r²SCAN predicts that Ta2MnPd9 (No. 139) (I4/mmm order with 56% unlike pairs) has a magnetic moment of 0.42 μB per atom.